Formula	Space group	System	Theory	Density of electronic states g(E) within roughly 0.4 eV on either side of the Fermi level [states/eV per atom]
ordered GaAs0.375Sb0.625	P1, #1	neutral Vac_{As} center (site 1 of 3), 32-atom cell	PBEsol	0.134